Computed values

Task: estimate the PET-MAD-S 1.6 (machine-learned potential) result for YRhC$_{2}$ (Amm2, #38) ([010] axis strained uniaxially by +1%).
Answer: wavenumber of the lowest-lying optical phonon at the Brillouin zone centre (negative if imaginary) 167.0 cm⁻¹

Task: estimate the MACE-MPA-0 (machine-learned potential) result for Hf$_{2}$VPt (Fm$\bar{3}$m, #225).
Answer: average volume per atom 17.9 A^3/atom

Task: estimate the HISS result for FeIr$_{7}$ (Fm$\bar{3}$m, #225) (at 5 GPa) (remark: not the ground state).
Answer: average volume per atom 13.6 A^3/atom

Task: estimate the DFT-HSE06 result for TiPt3 (I4/mmm).
Answer: formation energy from the elements -0.96 eV/atom

Task: estimate the DFT-PBEsol result for CoFeSb (P4/nmm).
Answer: Θ$_{D}$ (elastic) 328.8 K

Task: estimate the rVV10 result for MnSiO3 (Pmma) (remark: not the ground state).
Answer: bulk modulus 63 GPa
In experiments on MnSiO3 (clinopyroxene P21/c), the bulk modulus is 102 GPa.

Task: estimate the DFT (LDA) result for AgNbSe3 (Cmcm).
Answer: density of states within about 0.2 eV of the Fermi energy 0.123 states/eV per atom

Q: What does PBEsol+SOC give for VInPF$_{6}$ (P3, #143)?
A: The net magnetization is 0.33 Bohr magnetons per atom.

Task: estimate the r2SCAN+SOC result for Hf$_{4}$TeS (Amm2, #38).
Answer: density of states within about 0.4 eV of the Fermi energy 0.396 states/eV per atom

Q: What does DFT (LDA) give for Ca$_{3}$BrCl$_{5}$ (Amm2, #38) (remark: doubtful: it includes the strain energy of another functional's geometry)?
A: The formation energy from the elements is -2.53 eV/atom.

Q: What does DFT-HSE06 give for Rh4Bi4Se3S (R3)?
A: The calculated E$_{g}$^dir is 1.242 eV.

Q: What does PET-OMAD-S (machine-learned potential) give for Al$_{2}$PAs (P3m1, #156) ((0001) biaxial strain, ε = +2.4%) (remark: without LO-TO splitting)?
A: The highest optical phonon frequency at Γ is 399 cm⁻¹.